Computed values

r2SCAN+rVV10 gives orthorhombic MnNbTa [No. 74] a formation energy from the elements of 0.05 eV/atom.